Simulation summary

individual Ti adatom on W(110) at +1.5% (tensile) in-plane biaxial strain; transition-state theory on RPBE with r2SCAN+rVV10's prefactor (remark: not checked against measurements); single-path hopping rate in the most favorable direction at 25 °C: 20000 s⁻¹; single-path hopping rate in the most favorable direction at 100 °C: 870000 s⁻¹; single-path hopping rate in the most favorable direction at 250 °C: 6.5e+07 s⁻¹; single-path hopping rate in the most favorable direction at 400 °C: 7.2e+08 s⁻¹
Co/ML-WS$_{2}$ (single adatom) at 1.5% biaxial tension; transition-state theory on HSE06//r2SCAN+rVV10 with r2SCAN+rVV10's prefactor (remark: the same calculation in r2SCAN+rVV10 missed its lab check on barriers); single-path hopping rate in the most favorable direction at 25 °C: 28 s⁻¹; single-path hopping rate in the most favorable direction at 100 °C: 5000 s⁻¹; single-path hopping rate in the most favorable direction at 250 °C: 1.8e+06 s⁻¹; single-path hopping rate in the most favorable direction at 400 °C: 4.9e+07 s⁻¹
isolated Co adatom on 2 ML of pseudomorphic Pd on Ru(0001); transition-state theory on r2SCAN+rVV10 (remark: not checked against measurements; the added element's arrangement is assumed); single-path hopping rate in the most favorable direction at 25 °C: 1.4e+10 s⁻¹; single-path hopping rate in the most favorable direction at 100 °C: 3.6e+10 s⁻¹
isolated N adatom on Ta(100); transition-state theory on r2SCAN+rVV10 (remark: this method missed its lab check on barriers); single-path hopping rate in the most favorable direction at 25 °C: 6.3e-14 s⁻¹; single-path hopping rate in the most favorable direction at 100 °C: 1.1e-08 s⁻¹; single-path hopping rate in the most favorable direction at 250 °C: 0.011 s⁻¹; single-path hopping rate in the most favorable direction at 400 °C: 23 s⁻¹
single Co adatom on the Mo(110) surface whose outermost layer is one-quarter Ta; transition-state theory on RPBE with r2SCAN+rVV10's prefactor (remark: not checked against measurements; functionals disagree on its spin; the added element's arrangement is assumed); single-path hopping rate in the most favorable direction at 25 °C: 110 s⁻¹; single-path hopping rate in the most favorable direction at 100 °C: 14000 s⁻¹; single-path hopping rate in the most favorable direction at 250 °C: 3.1e+06 s⁻¹; single-path hopping rate in the most favorable direction at 400 °C: 6.4e+07 s⁻¹
isolated W adatom on 2 ML of pseudomorphic Zn on Cu(111); transition-state theory on r2SCAN+rVV10 (remark: not checked against measurements; the adatom is metastable, as it's lower once it enters or rearranges the surface; functionals disagree on its spin; the added element's arrangement is assumed); single-path hopping rate in the most favorable direction at 25 °C: 1.5 s⁻¹; single-path hopping rate in the most favorable direction at 100 °C: 490 s⁻¹; single-path hopping rate in the most favorable direction at 250 °C: 360000 s⁻¹; single-path hopping rate in the most favorable direction at 400 °C: 1.4e+07 s⁻¹
isolated S adatom on Ir(111); transition-state theory on PBEsol with r2SCAN+rVV10's prefactor (remark: the same calculation in r2SCAN+rVV10 missed its lab check on barriers); single-path hopping rate in the most favorable direction at 25 °C: 19 s⁻¹; single-path hopping rate in the most favorable direction at 100 °C: 4000 s⁻¹; single-path hopping rate in the most favorable direction at 250 °C: 1.8e+06 s⁻¹; single-path hopping rate in the most favorable direction at 400 °C: 5.3e+07 s⁻¹
individual Ru adatom on Pt(111) at +1.5% (tensile) in-plane biaxial strain; transition-state theory on r2SCAN+rVV10 with PBEsol's prefactor (remark: not checked against measurements; the slab's magnetism may be an artefact); single-path hopping rate in the most favorable direction at 25 °C: 9e+06 s⁻¹; single-path hopping rate in the most favorable direction at 100 °C: 1.2e+08 s⁻¹; single-path hopping rate in the most favorable direction at 250 °C: 2.4e+09 s⁻¹; single-path hopping rate in the most favorable direction at 400 °C: 1.3e+10 s⁻¹